PBEsol ΔSCF on r2SCAN+rVV10 geometries gives a surface Hf atom (bonded to 5 O, and to C of the adsorbate; 0.7 Å below the adsorbate-free surface's top heavy atom) beside intact adsorbed InMe3 on clean (001)-oriented monoclinic HfO2 surface (adsorbed at a surface density of 0.95 × 10¹⁴ per cm²) (remark: its lab check passed, but had no case like this; the surface is metastable, as it has a lower form; its calibration, in a metal, may not carry over; less sure for a transition metal in a compound) a core-level Hf 4f7/2 binding energy (from the vacuum level of the adsorbate-free surface, calibrated to one measured line) of 21.78 eV.